Trichloro(cyclopentadienyl)hafnium adsorbed on a full inhibitor layer of aniline (bound by aniline → C6H6N* + ½ H2; 5.4 per nm²), less one molecule per cell, on bare Cu(111) (1.48 nm² cell, gas at 10 Pa) was studied in transition-state theory on rev-vdW-DF2//r²SCAN+rVV10 (remark: not checked against measurements; with estimated vibrations), where its log10 of the equilibrium site occupancy (fraction of sites) by the intact molecule at 250 °C, neglecting reactions equals -9.7.

Within LDA on r²SCAN+rVV10 geometries, Y in place of Ga at the 180° domain wall on (10-10) in wurtzite GaN (the zigzag inversion boundary IDB*, charge 0, one defect per 99 Å² of wall, wall moving held flat) (remark: not checked against measurements) is found to have a migration barrier for the domain-wall step through the defect, easier direction of 3.324 eV, a migration barrier for the domain-wall step through the defect, harder direction of 3.566 eV, a maximum cumulative energy rise as the domain wall passes the defect, easier direction of 3.624 eV, an overall energy barrier for the domain wall to pass the defect, harder direction of 3.646 eV and a domain-wall propagation barrier in the absence of the defect, at equal wall area of 3.459 eV.